First-principles data

r²SCAN+rVV10 run on perovskite SrTiO3 with 5 Zr for Ti in 8 formula units, one quasi-random cell, stress-free (remark: not checked against measurements) finished: energy of formation from the perovskites, 0.375 SrTiO3 + 0.625 SrZrO3 = 73.6 meV per formula unit